First-principles data

Crystal	Case	Method	Remark	Result
interstitial Cu in low-density vitreous SiO2	net charge -1, Fermi energy at midgap, cell average over ground-state sites	r2SCAN+rVV10 on r2SCAN geometries	not checked against measurements; the glass is a bond-switching model	incorporation energy with respect to bulk Cu 4.52 eV; solution energy (atomic Cu reference) 0.39 eV
outward diffusive transport of O at the mixed Al–Rh termination of RhAl(110)	O overlayer of areal density 5.3 nm⁻² (4 atoms per cell), most weakly held atom rising from its optimal site 2.15 to 4.3 Å beneath the surface to its optimal site no more than 2.15 Å beneath it, remainder left adsorbed	rev-vdW-DF2 + harmonic transition-state theory	not checked against measurements	decadic logarithm of the 200 °C rate coefficient in s⁻¹ 9.8; decadic logarithm of the 300 °C rate coefficient in s⁻¹ 10.3; decadic logarithm of the 400 °C rate coefficient in s⁻¹ 10.7
single gas-phase pair of neutral Ag and Cd atoms	state: lowest found, energy reference: free atoms	scalar-relativistic PBE0	not checked against measurements	interatomic potential at 1.4 Å 47.66 eV; interatomic potential at 1.5 Å 30.79 eV; interatomic potential at 1.6 Å 19.77 eV; interatomic potential at 1.8 Å 7.878 eV; interatomic potential at 2 Å 2.811 eV; interatomic potential at 2.2 Å 0.694 eV
N_O defect in a-In-Ga-O (In/Ga = 1/5)	O site, first coordination shell in the undefected structure: 3 Ga at 1.80, 1.85, 1.95 Å	r²SCAN	a learned potential made the glass; not checked against measurements, and a related check on crystals missed; one site in one model	trap level Et − Ev (1+/1-) 0.88 eV
H atom loss from gaseous AsH(NH2) to form As(NH2)	-	r2SCAN-D4//ωB97X-D3(BJ)	not checked against measurements; a ground state's spin is unsure	energy required to break the bond at T = 0 K 2.88 eV
IrAl (CsCl prototype), Σ3 (111)[1-10] symmetric tilt grain boundary, Mn on Al site	solute coverage of one atom per 0.62 nm²	RPBE	not checked against measurements	lowest segregation energy, referenced to a substitutional site in bulk IrAl (negative values favour segregation) -0.03 eV
a bilayer of MoSSe (Se-Mo-S from the bottom) on MoSe2 in AbA BcB stacking	sites lettered from the bottom, anions in capitals, strained to a common lattice	LDA	not checked against measurements	Ev vs. top-surface vacuum level -6.037 eV; CBM vs. vacuum (top surface) -4.905 eV
elementary step CH3CH(CH3)NCCHN* → CH3C(CH3)NCCHN* + H* at the Al/Co-terminated (110) surface of CoAl	-	RPBE//rev-vdW-DF2	not checked against measurements	reaction energy with each species adsorbed separately -0.50 eV
adsorbed COS on amorphous HfO2 at an OH coverage of 6.7 groups per nm²	intact molecule, surface coverage 0.84 nm^-2	r2SCAN+rVV10	one small patch, and a learned potential made the glass	substrate deformation energy E_def,sub 0.01 eV; adsorbate deformation energy 0.00 eV; adsorbate-surface interaction energy E_int at the adsorbed geometry -0.54 eV; nonlocal dispersion component of E_ads -0.29 eV; adsorption ΔZPE 0.01 eV; highest-frequency harmonic mode of the adsorbate 2096 cm^-1
H-transfer step from adsorbed CCHCHCCCH2CC to the Ir(211) surface, CCHCHCCCH2CC* → CCHCHCCCHCC* + H*	-	harmonic transition-state theory on RPBE//rev-vdW-DF2	-	log10 kf(200 °C) in s⁻¹ 0.6; log10 kf(300 °C) in s⁻¹ 2.8; log10 kf(400 °C) in s⁻¹ 4.4; common logarithm of the rate constant of the back reaction in s⁻¹ per site, at 300 °C and unit coverages 3.8
gas-phase reaction Hf(NMe2)3(O2CH) → Hf(NMe2)3 + O2CH	-	ωB97M(2)//PBE0-D3(BJ)	not checked against measurements; the functionals disagree widely	bond dissociation enthalpy at 298 K 575.5 kJ mol⁻¹
chlorine-covered α-cristobalite SiO2(101) at 4.9 Cl atoms/nm²	etch step (*O)3SiCl + HF(g) + NH3(g) → (*O)3SiF + HCl(g) + NH3(g) (HF replacing Cl, with NH3 as the proton's relay), 1.63 nm² supercell	transition-state theory on HSE06-D3(BJ)//r2SCAN+rVV10 with a ωB97M-V cluster correction	r2SCAN+rVV10 missed its lab check on barriers; the products lie above the transition state	base-10 logarithm of the first-order rate constant in s⁻¹ for reaction of the adsorbed reactant at 25 °C 5.6; base-10 logarithm of the first-order rate constant in s⁻¹ for reaction of the adsorbed reactant at 250 °C 7.8; base-10 logarithm of the first-order rate constant in s⁻¹ for reaction of the adsorbed reactant at 600 °C 8.9
hydroxyl-terminated wurtzite ZnO(0001) with bridging OH at a surface density of 5.6 nm⁻²	C atom (in C6H18N3Zr; bonded to 3 H and N; one of 6 alike) of the adsorbed product of the step O-H* + Zr(NMe2)4 → O-Zr(NMe2)3* + HNMe2, at a coverage of 0.92/nm²	r2SCAN+rVV10	the slab has an unscreened polarization field; the product may have lower forms	smallest bond length d(C–H) 1.09 Å; longest C–H bond 1.10 Å; length of the C–N bond 1.46 Å; height z (z = 0 at the top heavy atom of the adsorbate-free surface) 1.4 Å
PH(ads) → H(ads) + P(ads) on RuSi(110) (CsCl type, Ru/Si termination)	-	RPBE//rev-vdW-DF2	-	forward barrier Ea,fwd, referenced to the adsorbed reactant 0.03 eV
amorphous In-Ga mixed oxide with a molar In-to-Ga ratio of 1:2	Ga atom (bonded to 5 O; 2.41 Å from the defect) at interstitial H (charge +1; as a hydroxyl; nearest metals Ga at 2.4 Å, Ga at 2.5 Å, In at 2.6 Å, In at 2.9 Å and In at 3.1 Å)	HSE06 on r2SCAN geometries	such values missed their lab check; a learned potential made the glass	⁷¹Ga C_Q 10.0 MHz
bare Cu(111)	reaction SiMe2(NMe2)2 → C6H17N2Si* + H* (by C-H scission; SiMe2(NMe2)2 = bis(dimethylamino)dimethylsilane), 0.88 nm² cell	RPBE//r2SCAN+rVV10	r2SCAN+rVV10 missed its lab check on barriers	activation energy Ea referenced to the adsorbed state 0.20 eV; saddle-point energy relative to the isolated reactants 1.42 eV